Q: What does DFT-r2SCAN give for the CsH2NO3S(100) surface [P2_1/c] (outermost layer H, subsurface O)?
A: The surface energy is 0.1 J/m2.